Calculated properties

compound, space group, case, functional, remark, result
gas-phase reaction Ba(OiPr)2 → Ba(OH)(OiPr) + propene, -, -, r2SCAN-D4//PBE0-D3(BJ), not checked against measurements, activation enthalpy at 298 K (one step) 247.5 kJ/mol
hafnia (HfO₂), "P2₁/c, #14", "baddeleyite structure, axes a < b < c, β = 100°, in biaxial tension in (010), equal strains in the plane, free along its normal", RPBE, not checked against measurements; in r2SCAN an instability sets in before the peak, ideal biaxial strength (first peak of the true stress) 10.3 GPa; engineering biaxial strain at the peak stress 5 %
a-In–Ga–Zn–O with cation ratio In:Ga:Zn = 3:1:2, -, "O atom (bonded to 2 In and 2 Zn at 2.00 to 2.16 Å), defect-free, quenched sample 1", r2SCAN meta-GGA, such values missed their lab check; a learned potential made the glass, quadrupole coupling C_Q of ¹⁷O -1.07 MHz; field-gradient asymmetry η 0.81
amorphous SiO2 with 4.1 OH per nm², -, "reaction MoOF4 → MoOF3* + F* (opening one of the surface's Si-O bonds), 1.45 nm² cell, gas at 10 Pa", transition-state theory on r2SCAN+rVV10, "this method missed its lab check on sticking probabilities; one patch of a glass that a learned potential made; the product can fall back, so it assumes a further step that takes 1 s; the slab has a lower form; with estimated vibrations", "log10 of the net rate per site in s⁻¹, ignoring competing reactions (150 °C) 1.9; log10 of the net rate per site in s⁻¹, ignoring competing reactions (250 °C) 0.4; log10 of the net rate per site in s⁻¹, ignoring competing reactions (350 °C) -1.8; log10 of the net rate per site in s⁻¹, ignoring competing reactions (450 °C) -3.5"
gas-phase negative ion formation via e⁻ + NH₂I → NH₂⁻ + I, -, -, PBE0-D3(BJ)//ωB97X-D3(BJ), not checked against measurements, thermochemical threshold energy at 0 K 1.26 eV
amorphous InGaZnO₄ with a low mass density of 5.53 g cm⁻³, -, "O atom (of a hydroxyl; neighbours In at 2.10 Å (which has 5 O), In at 2.10 Å (6 O); H at 0.990 Å; 0.99 Å from the defect) at interstitial H (charge +1; as a hydroxyl; nearest metals Ga at 2.5 Å, In at 2.7 Å, In at 2.7 Å, In at 2.8 Å and Zn at 3.1 Å)", r2SCAN meta-GGA, "not checked against measurements; a learned potential made the glass; without the cell's charged background, about 0.2 eV higher per unit of positive charge; with the core hole its sign may differ", initial-state O 1s binding-energy shift (relative to its element's mean in the defect-free film) 0.33 eV; initial-state O 1s binding-energy shift (relative to the same atom without the defect) 0.37 eV
cobalt monosilicide (CoSi), "P2₁3, #198", stoichiometric crystal, RPBE + transition-state theory with r2SCAN vibrations, the same calculation in r2SCAN missed its lab check on diffusion in compounds; a lower path may exist, Arrhenius activation energy at 300 °C of the net-transport (not tracer) diffusivity of whole formula units 3.57 eV; log10 of the net-transport (not tracer) diffusivity of whole formula units in cm²/s at 100 °C -48.6; log10 of the net-transport (not tracer) diffusivity of whole formula units in cm²/s at 300 °C -31.9; log10 of the net-transport (not tracer) diffusivity of whole formula units in cm²/s at 400 °C -27.2
gas-phase dissociative ionization e⁻ + tBuBr → CH3CBr(CH2)CH3⁺ (rearranged) + H + 2 e⁻, -, parent molecule: tert-butyl bromide, PBE0-D3(BJ)//ωB97X-D3(BJ), -, thermochemical threshold energy at 0 K 10.92 eV
CCCC adsorbed on the Al-terminated θ-CuAl₂(001) surface, -, -, rev-vdW-DF2, -, net Bader charge on the adsorbate -3.53 e; work function change on adsorption (one adsorbate per 1.46 nm²) 0.31 eV; highest harmonic wavenumber of the adsorbate 1768 cm-1
monoclinic (P21/c) HfO2 with Al on 6.25% of the cation sites and compensating vacancies on 1.56% of the O sites, -, "clamped to the polar phase's (001) plane at -2% biaxial strain, in its own lowest orientation, one quasi-random Hf30Al2O63 cell", r2SCAN+rVV10, -, effective coordination number of Al 5.3; mean bond length of Al 1.924 Å; effective coordination number of Hf 6.5; mean bond length of Hf 2.103 Å; effective coordination number of O 3.3; mean bond length of O 2.091 Å
reaction Hf(N(CH3)2)(NH)* + H* → Hf(NH)* + HN(CH3)2* on Hf/N-terminated HfN(100), -, -, RPBE//rev-vdW-DF2, this method puts whole depositions too far uphill; the program warned about an electronic state, reaction energy (each species adsorbed separately) 1.50 eV
alpha-SnO, P4/nmm, Pd on Sn's site, r2SCAN+rVV10, -, "distance from the Pd atom to its nearest neighbour, O (charge -2) 2.33 Å; displacement of the Pd atom from the lattice site (charge -2) 1.48 Å"
clean Ru(0001) compared with amorphous SiO₂ with an OH density of 4.1 nm⁻², -, "initial uptake of (2,4-dimethylpentadienyl)(ethylcyclopentadienyl)ruthenium after the inhibitor butylphosphonic acid (100 Pa; a full layer wherever it stays), precursor at 10 Pa", transition-state theory on r2SCAN+rVV10 (no better than guessing on published processes), "this method missed its lab check on sticking probabilities; first steps on ideal surfaces, not a film's selectivity; one patch of a glass that a learned potential made; the slab has a lower form; this approach missed its lab check on selectivity; uptake on Ru(0001) may be too low; uptake on SiO2 is rough", log10 of the uptake rate on Ru(0001) over that on SiO2 (150 °C) -67.7; log10 of the uptake rate on Ru(0001) over that on SiO2 (250 °C) -54.1
4H-silicon carbide, -, "silver in an interstitial position (Agᵢ), net spin 1 μB at charge +2 and 0 μB at charge +1, in a metastable form at charge +1", HSE06 hybrid DFT, such energies were too low in their lab check, vertical emission energy if radiative (electron capture at charge +2) 2.27 eV; vertical photoionization energy (electron release from charge +1) 2.87 eV; vertical emission energy if radiative (hole capture at charge +1) 0.27 eV; vertical photoionization energy (hole release from charge +2) 0.87 eV
tungsten carbide (WC), "P6̄m2, #187", "suspended (112̄0)-oriented film, 1.17 nm in thickness,, 8 atomic layers, 300 K, current along [0001]", r2SCAN meta-GGA, "not checked against measurements; magnetic here, unlike the bulk, perhaps spuriously; functionals differ widely on its moments", ballistic conductance per width (Fermi level shifted by -0.2 eV) 6.31 G₀/nm; ballistic conductance per width (Fermi level shifted by -0.1 eV) 6.26 G₀/nm; ballistic conductance per width (Fermi level shifted by +0.1 eV) 7.80 G₀/nm; ballistic conductance per width (Fermi level shifted by +0.2 eV) 8.50 G₀/nm
bare RuAl(110), -, "surface Al atom (bonded to 6 Ru and 3 Al, and to F of the adsorbate; 0.1 Å above the adsorbate-free surface's top heavy atom) beside adsorbed atomic F, coverage 1.00 per nm²", r2SCAN ΔSCF on r2SCAN+rVV10 geometries, "its lab check passed, but had no case like this; its calibration, in a metal, may not carry over", "core-level Al 2p3/2 binding energy (from the Fermi level, calibrated to one measured line) 72.32 eV"
C_O in the W(110)/a-SiO₂/W(110) stack with 1.8 excess O per nm², -, "1.2 Å from the electrode's outer plane at interface 1, at a site bonded to 1 Si + 2 W, 8.8×10¹³ per cm²", LAK, one site in one model; only its sign was checked against measurements, shift of the electron barrier (positive if the effective work function rises) 0.07 eV
wurtzite GaN alloyed with Gd at 16.7% of the cation sites, -, "(0001) film at +2% biaxial strain, one quasi-random Ga40Gd8N48 cell, single domain", DFT-LDA, the same calculation in r2SCAN+rVV10 missed its lab check, "piezoelectric constant d33,f of a clamped film (along its normal) 6.42 pm/V"
non-crystalline Si₃N₄ with 4.3 surface NH₂ and 4.3 surface NH per square nanometer, -, "reaction [C2H3O2]* + Ru(EtCp)(dmpd) → dmpd* + [C2H3O2]Ru(EtCp) (Ru(EtCp)(dmpd) = (2,4-dimethylpentadienyl)(ethylcyclopentadienyl)ruthenium) at a full inhibitor layer of acetic acid (bound by AcOH + NH2* → C2H3O2* + NH3; 4.3 per nm²), less one molecule per cell,, 1.16 nm² cell, gas at 10 Pa", transition-state theory on HSE06-D3(BJ)//r2SCAN+rVV10, "not checked against measurements; from a constrained structure, not a true saddle; its edge-sharing tetrahedra may be unusually reactive; one patch of a glass that a learned potential made; the slab has a lower form; with estimated vibrations", log10 of the rate constant of the reaction from the adsorbed state in s⁻¹ (250 °C) -36.1
rhombohedral YOF, R-3m, C on F's site, HSE06 hybrid DFT, -, "distance from the C atom to its nearest neighbour, Y (charge -2) 2.26 Å; displacement of the C atom from the lattice site (charge -2) 0.03 Å; distance from the C atom to its nearest neighbour, Y (charge -3) 2.20 Å; displacement of the C atom from the lattice site (charge -3) 0.03 Å"
"NO* adlayer on HfSi(210) (Si termination, b < c < a)", -, 1.07 nm² cell, RPBE//rev-vdW-DF2, not checked against measurements; the surface itself rearranges; at best metastable in rev-vdW-DF2, mean adsorption energy per adsorbate (negative if bound) (9.4 per nm²) -1.52 eV; mean adsorption energy per adsorbate (negative if bound) (10.3 per nm²) -1.43 eV
the reaction N2H4* + Cl* → NH2NH* + HCl* on Rh(111) precovered with 4.0 Cl per nm², -, 1.01 nm² cell, RPBE//rev-vdW-DF2, an adsorbed state may be short-lived, reverse activation barrier from the separately adsorbed products 0.23 eV
H/Ge(110) at a coverage of one H on every top-layer Ge atom, -, "etch step (*Ge)(*GeH)2GeH + H2O(g) + H2O(g) → (*Ge)(*GeH)2Ge(OH) + H2(g) + H2O(g) (H2O replacing H, with a second H2O as the proton's relay), 1.36 nm² cell", transition-state theory on rev-vdW-DF2//r2SCAN+rVV10, r2SCAN+rVV10 missed its lab check on barriers, "log10 of the rate constant of crossing the barrier in s⁻¹ (from the adsorbed state, 25 °C) -13.2; log10 of the rate constant of crossing the barrier in s⁻¹ (from the adsorbed state, 250 °C) -3.5; log10 of the rate constant of crossing the barrier in s⁻¹ (from the adsorbed state, 600 °C) 1.6"
single gas-phase pair of neutral Be and Mg atoms, -, "lowest electronic state found, spin-unrestricted", scalar-relativistic r2SCAN, -, net number of unpaired spins (0.7 Å apart) 2; net number of unpaired spins (0.8 Å apart) 2; net number of unpaired spins (0.9 Å apart) 2; net number of unpaired spins (1 Å apart) 2; net number of unpaired spins (1.1 Å apart) 2; net number of unpaired spins (1.2 Å apart) 2